r²SCAN+rVV10//rev-vdW-DF2 gives atomic F adsorbate/TiN(100) (mixed N/Ti termination) (remark: the same calculation in rev-vdW-DF2 missed its lab check) a surface binding energy of the adsorbate, E_b (negative if bound) of -5.54 eV and a reaction energy of formation from gaseous HF and gaseous H2 of -1.87 eV.
PBEsol on r²SCAN geometries gives Sn on Ir's site at the coherent twin boundary on (111) in Ir (Fm-3m) (remark: not checked against measurements) a segregation energy at the site closest to the fault plane (negative = bound) of -0.104 eV and a minimum segregation energy among sites near the fault, negative if attractive of -0.095 eV.
ωB97X-D3(BJ) gives gaseous Zr(OtBu)3 (name: tris(tert-butoxo)zirconium) a charge on the Zr atom from Hirshfeld population analysis (HPA) of 0.61 e, a Hirshfeld charge on each tert-butoxo ligand of -0.21 e, a spin population (Hirshfeld) of the zirconium atom of 0.94 and a Hirshfeld spin population on each tert-butoxo ligand of 0.02.
ωB97M-V//ωB97X-D3(BJ) predicts that the gas-phase dissociation Mg(iPr)Cl⁻ → MgCl⁻ + iPr (remark: not checked against measurements) has a ΔE_diss(0 K) of 1.12 eV.
r²SCAN + a Boltzmann size-effect model predicts that L21 Cu2ZrAl ((001) surface orientation, [110] transport direction, no grain boundaries, purely diffuse surface scattering) (remark: not checked against measurements; its bulk resistivity comes from a calculation that missed its lab check) has a thin-film resistivity at 295 K and 5 nm thickness of 25.8 micro-ohm cm, a thin-film resistivity at 295 K and 10 nm thickness of 21.5 micro-ohm cm and a thin-film resistivity at 295 K and 20 nm thickness of 19.1 micro-ohm cm.
LAK on r²SCAN geometries predicts that an O atom (bonded to 2 In and 2 Zn; 2.50 Å from the defect) at an O vacancy holding one H (charge +1; as H on metal; the missing O was bonded to 1 In and 3 Zn; nearest metals Zn at 1.9 Å, In at 1.9 Å, Zn at 2.0 Å, Zn at 3.1 Å and Zn at 3.2 Å) in low-density non-crystalline InGaZnO4 (mass density 4.75 g/cm³) (remark: such values missed their lab check; a learned potential made the glass) has an oxygen-17 quadrupolar coupling C_Q of -2.18 MHz.
HSE06 at r²SCAN's lattice predicts that a B_Si-As_Si pair in α-quartz silicon(IV) oxide (charge 0, C1 symmetry, local vibrational mode: the 2nd highest of 3, in a phonon gap) (remark: its lab check passed, but had no case like this; the structure may be metastable in r2SCAN) has a harmonic frequency ω of 952 cm^-1.
PBEsol on rescaled r²SCAN geometries (VASP) predicts that S_Sb at the ISF on the (111) plane in InSb (indium monoantimonide) (F-43m) (net charge +1, measured from its energy in the bulk on whichever side of the polar fault is lower in energy) (remark: not checked against measurements; the reference site may not be converged; uncertain by about 0.005 eV from the potential step across the fault) has a site energy E_site in hexagonal (ABA) stacking at a distance of 0.5 Å from the central plane of the fault in the anion-face direction of -0.019 eV and a segregation energy in a hexagonally stacked layer 3.3 Å from the fault centre towards the cation face of -0.007 eV.
scalar-relativistic r²SCAN gives the As + Bi system (two neutral atoms in free space) (state: lowest found, ratio: interaction energy / unscreened nuclear repulsion energy) (remark: not checked against measurements; lacks spin-orbit coupling, which matters here) a screening function Φ(R = 1.1 Å) of 0.00419, a screening function Φ(R = 1.2 Å) of 0.00294, a screening function Φ(R = 1.3 Å) of 0.00207, a screening function Φ(R = 1.4 Å) of 0.00144, a screening function Φ(R = 1.5 Å) of 0.000985 and a screening function Φ(R = 1.6 Å) of 0.000645.
RPBE//r²SCAN+rVV10 gives the reaction Sc* + 3 F* + CH3OH(g) → Sc vacancy + ScF2(OCH3)(g) + HF(g) at a top Sc atom (originally bonded to 5 F) on ScF3(100), fivefold site (in-plane supercell area: 1.62 nm2) (remark: r2SCAN+rVV10 missed its lab check on which materials etch; the vacancy's form may be peculiar to r2SCAN+rVV10) an energy of the overall reaction per atom removed of 5.16 eV.
PBE0-D3(BJ)//ωB97X-D3(BJ) gives the gas-phase dissociative electron attachment e⁻ + Ca(allyl)2 → Ca(allyl)⁻ + allyl (remark: not checked against measurements) a 0 K thermochemical threshold energy of 1.67 eV.
r²SCAN+rVV10 + harmonic transition-state theory on rescaled rev-vdW-DF2 geometries and vibrations predicts that inward diffusion of H at the ferromagnetic Co(0001) surface (2.1 H atoms/nm², from its most stable site up to 2.15 Å deep to that 2.15 to 4.3 Å deep, no tunneling) has a decadic logarithm of the 200 °C rate coefficient in s⁻¹ of 6.8, a decadic logarithm of the 300 °C rate coefficient in s⁻¹ of 7.9 and a decadic logarithm of the 400 °C rate coefficient in s⁻¹ of 8.7.
DFT (r2SCAN) predicts that Be_i in hexagonal gallium mononitride (most stable geometry for each charge state) (remark: not checked against measurements) has a lowest diagonal component of the elastic dipole tensor in its principal axes, for charge state +2 and a Fermi level at the valence band edge (positive if it swells the crystal) of 9.2 eV, an intermediate principal value of the force dipole tensor (elastic dipole, positive for dilation of the crystal) in the +2 charge state, E_F at the valence band top of 9.3 eV and a largest eigenvalue of the defect force-dipole tensor at charge +2, with the Fermi level at the valence band edge (positive when the defect expands the lattice) of 9.3 eV.
DFT (r2SCAN) gives a Ga atom (bonded to 5 O; 3.58 Å from the defect) at interstitial H (charge -1; as a hydroxyl; nearest metals Ga at 2.3 Å, Ga at 2.5 Å, Ga at 2.6 Å, Ga at 2.9 Å and Ga at 3.2 Å) in am-Ga2O3 (remark: such values missed their lab check; a learned potential made the glass; metals trap two of the electrons, and in HSE06 such forms are almost never as stable as charge +1; includes a lasting rearrangement of the glass) a nuclear quadrupole coupling constant C_Q of ⁷¹Ga of -5.8 MHz and a η_Q of 0.42.
ωB97M-V/SMD//B3LYP-D4 with no outer waters predicts that the aqueous [WO3(C2H4NO2)(OH)]²⁻ ion (distorted octahedral, singlet, ligand bound by 1 amine N and 1 carboxyl O; ligand, in any protonation state: glycinate) has a Wiberg bond index (WBI) for W–O(carboxyl) of 0.28, a Wiberg bond order between tungsten and the ligand's amine nitrogen of 0.26, a minimum W=O Wiberg bond order of 1.36, a max WBI(W–O_oxo) of 1.44 and a Wiberg bond index (WBI) between W and the hydroxo ligand of 0.51.
r²SCAN+rVV10 on rescaled rev-vdW-DF2 geometries gives subsurface interstitial H under the Si-terminated CoSi2(111) surface (the most weakly bound atom of an adsorbed layer of 10.1 H atoms/nm² (5 per cell), with the others left on the surface, most stable site up to 2.58 Å deep) (remark: the same calculation in rev-vdW-DF2 missed its lab check on pure metals; the thin clean slab is slightly more stable with its upper planes slid) a ΔE relative to on-surface H of 1.35 eV.
LDA on r²SCAN+rVV10 geometries gives a shorted capacitor of wurtzite Al0.67Sc0.33N (0001) on Pt(111) and under Ti-ended TiN(111) (8 cation planes thick, ordered alloy with zigzag chains of the rarer cation, fcc Pt and rock-salt TiN strained to fit the film, abrupt single-domain model, polarized toward the top interface) (remark: not checked against measurements; the top electrode is strained by up to 5.6%) a through-thickness electric field in the film (positive along P, negative against it) of -0.9 MV/cm.
CCSD(T)//ωB97X-D3(BJ) gives gaseous GeH3Br (name: bromogermane) an IE_v of 10.57 eV.
hybrid DFT (HSE06) gives C on O's site with added F near the interface of amorphous Al2O3 on amorphous InGaZnO4 (2.8 Å into the amorphous InGaZnO4 from interface 1) (remark: one site in one model; shallow levels aren't counted; includes a wider rearrangement of the stack) an equilibrium trap charge state with E_F at E_v of a-InGaZnO4 of 4 e and an equilibrium defect charge in the n-type limit, E_F = E_C of amorphous InGaZnO4 of 3 e.
harmonic transition-state theory on RPBE//rev-vdW-DF2 gives splitting of chemisorbed AlHCl2 into adsorbed AlCl2 and a hydrogen adatom on Al-terminated RuAl(100) a log10 of the forward rate coefficient in s⁻¹ at 200 °C of 3.1, a log10 of the forward rate coefficient in s⁻¹ at 300 °C of 5.0, a log10 of the forward rate coefficient in s⁻¹ at 400 °C of 6.3, a log10(k_rev/s⁻¹) at 300 °C, per site at unit coverages of 10.8 and a log10 of the reactive sticking probability at 300 °C of 0.0.
ωB97X-D3(BJ) predicts that the transition state of the gas-phase oxidative addition Ru(chd)(CO)2 + SiH2Cl2 → Ru(SiH2Cl)(chd)Cl(CO)2 (singlet path; chd: 1,3-cyclohexadiene) has an absolute frequency of the imaginary mode of 102 cm^-1 and a net Hirshfeld charge on the first reactant moiety of 0.15 e.
PBEsol on HSE06 geometries gives an N dangling bond (backed by two Si) (charge +1; 0.2 Å into the Si from the interface; nearest its centre are N at 0.0 Å, Si at 1.7 Å and Si at 1.7 Å) in a stack of N-incorporated SiO2 on Si(110) (remark: atoms' shifts narrowly missed their lab check; one small model of the interface; the defect has rebonded away from its first site) a Si 2p ΔBE due to the defect (initial state, single atom, r = 3.8 Å from the defect centre) of 0.23 eV, an O 1s ΔBE due to the defect (initial state, single atom, r = 3.9 Å from the defect centre) of -0.02 eV, a defect-induced Si 2p core-level binding energy shift (initial-state approximation, single atom at 4.0 Å from the defect centre, lower-valued of 2 groups there) of 0.31 eV and an initial-state ΔBE(Si 2p) due to the defect (single atom, higher ΔBE of 2 site types 4.0 Å from defect center) of 0.39 eV.
rev-vdW-DF2 gives the reaction MoH2Cp2* → MoH2(cyclo[CCHCHCHCH])(Cp)* + H* on Mo(110) precovered with 4.6 H per nm² (1.75 nm² cell) (remark: this method missed its lab check on clean surfaces' barriers) an E_a from the adsorbed reactant of 0.92 eV and an apparent activation energy relative to the gas-phase reactant of -3.56 eV.
LAK ΔSCF on r²SCAN geometries predicts that a W atom (bonded to 2 O at 1.98 to 2.13 Å and 7 W at 2.70 to 3.27 Å; in the electrode's outer plane that the polarization points away from) in a stack of slab of orthorhombic Hf0.5Zr0.5O2 between the (001) faces of two tungsten electrodes, with a further 6.0 O atoms per square nanometre (remark: atoms' shifts narrowly missed their lab check; one small model of the interface; the stack has a lower, rebuilt form) has a W 4f7/2 CEBE (zero at E_F, scale calibrated to one measured line) of 31.71 eV and a W 4f core-level shift relative to the mean binding energy inside the electrode of 0.67 eV.
r²SCAN on r²SCAN+rVV10 geometries gives Ti in place of Zn at the 180° domain wall on (21-30) in wurtzite ZnO (an IDB* with a kink every 2½ cells, whose step moves those kinks, charge +2, one defect per 89 Å² of wall) (remark: not checked against measurements; uncorrected for its images' field, which can attract the wall) a binding energy of the defect to the domain wall, positive for attraction of 0.144 eV and an abs(ΔE) between the two domains of 0.001 eV.
DD-PBE0 gives interstitial molecular N2 in amorphous In-Ga-Zn-O with In:Ga:Zn of 1:1:2 (site: beside a void, form at q = 0: N2 molecule, metal bonds: none on either N, E_C − E_F = 0 eV, reference: N2(g)) (remark: a learned potential made the glass; not checked against measurements; without dispersion; one site in one model) a charged-state formation energy (q = 0) of 1.10 eV.
ωB97M-V//ωB97X-D3(BJ) predicts that the gas-phase protolysis Pt(CH3)2(cod) + N2H4 → Pt(NH2NH)(CH3)(cod) + CH4 (cod: 1,5-cyclooctadiene) has an Eckart tunneling correction factor for the highest transition state at 100 °C of 9.4, an Eckart tunneling correction factor for the highest transition state at 200 °C of 3.2, an Eckart tunneling correction factor for the highest transition state at 300 °C of 2.1 and an Eckart tunneling correction factor for the highest transition state at 400 °C of 1.7.
optB88-vdW predicts that HF on unpassivated C54-TiSi2(001) (molecularly adsorbed at 0.64 per nm²) (remark: the thin slab distorts; the surface is metastable, as it has a lower form) has a closest bonding distance of adsorbate F to surface Ti of 2.22 Å.
rev-vdW-DF2 gives adsorption structure of PH3 on bare, non-hydroxylated β-Mo2N(001) (coverage 0.69 per nm², reacted: split into PH (on Mo) and 2 × H (on Mo), 2 P-H bonds opened) (remark: the same calculation in r2SCAN+rVV10 missed its lab check; the surface is metastable, as it has a lower form; other products may be lower) a reactive adsorption energy from the gas (negative if exothermic) of -3.20 eV.
ωB97M-V//ωB97X-D3(BJ) predicts that gaseous FeBr2(CO) (name: dibromo(carbonyl)iron) has a Fe 3d contribution to the orbital from which the electron is removed in vertical ionisation of 94 % and a r_rms of the orbital vacated on vertical ionisation of 0.9 Å.
hybrid DFT (HSE06) gives C on O's site next to F on O's site in monoclinic HfO2 (P21/c) (charge 0, spin 1/2, on the O site with 4 Hf at a mean 2.20 Å and the O site with 3 Hf at a mean 2.08 Å, about C1 symmetry, nucleus: O with 4 Hf at 2.15 to 2.29 Å, 2.57 Å from the atom with the most spin) (remark: this charge is never the stable one) a smallest-magnitude principal value of the ¹⁷O hyperfine tensor of -17.2 MHz, a ¹⁷O principal hyperfine coupling constant (middle by magnitude) of -17.6 MHz, a ¹⁷O HFC principal value A_ii (greatest in magnitude) of -47.7 MHz and a core contribution to the ¹⁷O Fermi contact term of 7.92 MHz.
HISS predicts that Cd_Si in 4H-carborundum (at a hexagonal (h) Si lattice site, total spin moment 1 μB in the -1 charge state and 0 μB in the -2 charge state) (remark: such values missed their lab check) has a vertical transition energy for radiative electron capture, initial charge state -1 of 1.61 eV, a vertical photoionisation energy for electron release from charge state -2 of 2.38 eV, a vertical emission energy for radiative hole capture at charge state -2 of 1.30 eV and a vertical optical ionization energy, hole to the valence band, initial charge state -1 of 2.08 eV.